Simulation summary

Task: estimate the GGA-PBE result for cadmium(II) telluride (CdTe) (4 GPa).
Answer: conduction-band effective mass 0.07 m₀
Experimentally, CdTe (zincblende, F-43m) at ambient pressure has an electron mass of 0.096 m_e (298 K).